DFT results

crystal	case	theory	newly formed W–O bond distance in the final state [Å]	newly formed H–O bond distance in the final state [Å]
α-cristobalite SiO2(101) with a single-silanol surface concentration of 4.9 × 10¹⁴ cm⁻²	reaction O-WF5* + glycol → O-WF4(OCH2CH2OH)* + HF (co-reactant's ligand exchange; following O-H* + WF6 → O-WF5* + HF; the grafted W is bonded to one O of the surface), in-plane supercell area of 1.63 nm²	r2SCAN+rVV10	1.84	0.97